Simulation summary

DFT (PBEsol) run on KNaTe [Pnma], (001) surface, 4.6 Å film finished: surface energy σ = 0.25 J m-2